a-Ga-Zn-O (cation ratio Ga:Zn = 1:2), Zn atom (bonded to 4 O; 3.49 Å from the defect) at an O vacancy (charge 0; the missing O was bonded to 1 Ga and 3 Zn; nearest metals Zn at 1.6 Å, Zn at 1.7 Å, Ga at 1.8 Å, Zn at 2.3 Å and Zn at 3.5 Å) / r²SCAN (remark: not checked against measurements; a learned potential made the glass; with the core hole its sign may differ) / Zn 1s binding energy shift in the initial-state approximation, relative to the Zn mean in the pristine film -0.18 eV / initial-state Zn 1s core-level binding energy shift relative to the same atom in the defect-free structure 0.01 eV